First-principles data

We ran r2SCAN0 on BeO in #87 (remark: doubtful: it includes the strain energy of another functional's geometry) and found that its energy relative to the zinc blende structure is 97.20 meV/atom.
When Mg2Zn4TeSSe4 in #12 is calculated with r²SCAN, the density of states within about 0.4 eV of the Fermi level is 0.135 states/eV per atom.
We ran PBEsol on ScIn2AlN4 in #166 and found that its volume is 11 Å³ per atom.
When rocksalt BaTe in #225 (ε_biax = +1.5% in the (001) plane) is calculated with WC, the theoretical smallest direct gap is 1.802 eV.
We ran HSE06 on Sr2Cu2HfSe5 in C2/m and found that its volume is 24 Å³ per atom.
We ran Stillinger-Weber (force field) on Hg4ZnSe2Te3 in R3m (-2% biaxial strain in the (11-20) plane) (remark: without LO-TO splitting) and found that its highest zone-center phonon frequency is 295 cm⁻¹.
When Na2YBiTe4 in #10 is calculated with PET-OMAD-S+D3(BJ) (machine-learned potential), the shear modulus (Hill average) is 20.45 GPa, the Young's modulus (Hill average) is 51.41 GPa, the Poisson's ratio (Hill average) is 0.257, the longitudinal speed of sound in a polycrystal is 3.222 km/s, the transverse speed of sound in a polycrystal is 1.842 km/s and the elastic Debye temperature is 197.4 K.
Experimentally, AlAs (zincblende, F-43m) has a bulk modulus of 77 GPa. When wurtzite AlAs is calculated with PET-OMAD-S (machine-learned potential), the bulk modulus is 70 GPa.
When SrZn2SnGe in #107 is calculated with HSE06, the formation energy is -0.4 eV per atom.
We ran HSE06 on ZnBi2TiO6 in R3 and found that its theoretical smallest direct gap is 4.163 eV.
When CdGaSbTe in R3m (+0.75% biaxial strain in the (0001) plane) is calculated with r²SCAN, the volume is 32 Å³ per atom.
We ran LDA on HfZrO4 in #65 (under an applied pressure of 9 GPa) and found that its theoretical smallest direct gap is 3.813 eV.
We ran PBEsol on HfLiZn in #187 (keeping the HfCuZn lattice) and found that its resistivity times mean free path, ρλ (in the basal plane) is 12.93 10⁻¹⁶ Ω m² and its resistivity times mean free path, ρλ (along c) is 6.636 10⁻¹⁶ Ω m².
We ran SevenNet-l3i5 (machine-learned potential) on Ga2Al5P4Sb3 in R3m and found that its elastic constant C44 is 27.29 GPa, its Poisson's ratio (Hill average) is 0.293, its Vickers hardness (empirical estimate) is 4.503 GPa, its longitudinal speed of sound in a polycrystal is 5.241 km/s, its transverse speed of sound in a polycrystal is 2.835 km/s and its elastic Debye temperature is 324.7 K.
We ran LAK on tetragonal YNbO4 in #88 (remark: doubtful: it includes the strain energy of another functional's geometry) and found that its formation energy is -3.5 eV per atom.
We ran r²SCAN on CsAgLi2Sn2S4 in #8 and found that its shear modulus (Hill average) is 5.42 GPa, its Young's modulus (Hill average) is 13.71 GPa, its Poisson's ratio (Hill average) is 0.264, its longitudinal speed of sound in a polycrystal is 2.211 km/s and its transverse speed of sound in a polycrystal is 1.251 km/s.